monoclinic Sn2PbSi2Ge5 in C2 by WC (remark: doubtful: it includes the strain energy of another functional's geometry) => formation energy referenced to the C2 phases of Sn2Si3Ge5 and Sn2Pb3Ge5 9.608 meV per atom